When hcp lutecium(0001) surface (film thickness 16.1 Å) is calculated with DFT-PBEsol, the N(E) within ~0.2 eV of EF is 2.045 states/eV per atom.